First-principles data

| Compound | Space group | System | Theory | Workfunction [eV] |
|---|---|---|---|---|
| LaYNiI | Pnma | (100) surface, no spin | r2SCAN+rVV10 | 3.76 |